Within r²SCAN+rVV10, the reaction O-InMe2* + H → O-InMe* + CH4 (ligand's removal by a hydrogen atom; following O-H* + InMe3 → O-InMe2* + CH4; the grafted In is bonded to one O and one OH of the surface) on (101)-oriented alpha-cristobalite SiO₂ with a silanol number of 4.9 OH/nm2 (all single silanols) (1.63 nm² supercell) is found to have a theoretical band gap of the thin slab before the reaction step (surface states included) of 5.19 eV and a theoretical thin-slab E_g including surface states after reaction and desorption of any gaseous byproduct of 1.69 eV.